First-principles data

- tetragonal CoNi4Al5 (P4/m, No. 83), (110) surface plane, 13.7 Å film: MACE-MPA-0 (machine-learned potential) surface energy γ 2.19 J/m²
- orthorhombic HfZrO4 (Cmmm, No. 65), (010) surface plane, 10.4 Å film: MACE-MPA-0+D3(BJ) (machine-learned potential) surface energy γ 1.23 J/m²